We ran r2SCAN on Ba7Ga(BO3)6 [R-3, #148] and found that its μ_0M_s is 0.025 T and its spin polarisation at the Fermi level is -99 %.